Zr48CrSi15 (space group P1)
functional: LDA
B_0: 127 GPa